DFT results

| Crystal | Symmetry | Theory | Remark | Mean electronic relative permittivity | Long-wavelength refractive index (mean over directions) |
|---|---|---|---|---|---|
| PbAg$_{2}$SiS$_{2}$Se$_{2}$ | Fmm2 | PBEsol | doubtful | 9.084 | 3.014 |